DFT results

## yavapaiite-type BaHfP2O8, uniaxially strained by +0.75% along [001]
DFT-PBEsol results
energy relative to the unstrained structure: 0.231 meV/atom
uniaxial normal stress (compression negative): 0.666 GPa

## GaAl5PAs5 (P3m1), -2.4% equibiaxial strain in (0001)
optB86b-vdW results
calculated band gap: 1.17 eV